Calculations on CsNa3U4Mo2O20 (#2) with r2SCAN yield an elastic stiffness C45 of 9.5 GPa, an elastic stiffness C46 of 4.3 GPa and an elastic stiffness C56 of 0.7 GPa.